First-principles data

Formula, System, Theory, Remark, Core-level Cl 2p binding-energy shift (relative to Cl on C's site at charge +3) [eV], Initial-state part of the Cl 2p shift (relative to Cl on C's site at charge +3) [eV], Final-state (screening) part of the Cl 2p shift (relative to Cl on C's site at charge +3) [eV]
4H-SiC, "Cl_C–Ga_Si, 4H polytype, charge -2, on the C site with 4 Si at 1.88 to 1.90 Å and the Si site with 4 C at 1.88 to 1.89 Å, atom: Cl with 3 Si at 2.13 to 2.60 Å and 1 Ga at 2.30 Å, part of the defect", r2SCAN ΔSCF, "such values missed their lab check, which had only other elements", -3.20, -3.32, 0.12